HSE06 gives InKMg2O4 (No. 10) a calculated smallest direct gap of 4.31 eV.
r²SCAN+rVV10 predicts that the (10-13) Mo12PtS24 surface (No. 156) (remark: may be polar) has a surface energy of 1.3 J m-2.
r2SCAN gives Ni13Pt8Si2B6 (Fm-3m) a mean atomic volume of 11 Å³/atom.
r2SCAN predicts that ordered Cs1.75Li0.25PtBr2Cl4 (No. 35) has an E_form of -1.4 eV atom⁻¹.
r²SCAN+rVV10 predicts that the (017) surface of Ce4Ni3N7 (Immm) (no spin) has a surface energy of 1.7 J m-2.
a search for hops corrected in HSE06 (with a learned potential, which alone relaxed some or all structures) predicts that rhombohedral perovskite CuLaO3 (ion: O, by: vacancy, directions: 3) has a HSE06 hybrid-functional 3D percolation barrier for oxygen vacancy hopping of 0.68 eV.
PBEsol gives Pt4CuAl (Cmmm) a density ρ of 17.13 g cm⁻³, a decomposition energy ΔEd (compound minus competing phases) of 23 meV per atom and a DOS at EF of 0.53 per eV per atom.
r2SCAN predicts that Ga2GeMn3Pd2Rh4 (No. 11) has a bulk modulus B of 176 GPa.
r2SCAN predicts that a neutral missing selenium atom (V_Se) in BiLiSeSr2 (No. 129) (Se-rich) has an energy of formation of 5.1 eV.
r2SCAN predicts that the (110) K3O5V surface (No. 8) has a surface energy of 0.3 J m-2.
r2SCAN predicts that a neutral missing nickel atom (V_Ni) in Ni4Pt2W3 (No. 12) has a vacancy-induced change in total magnetic moment of 0.00 μ_B.
r²SCAN+rVV10 predicts that the (011) AsRh2Sn surface (No. 11) has a surface energy of 1.5 J m-2.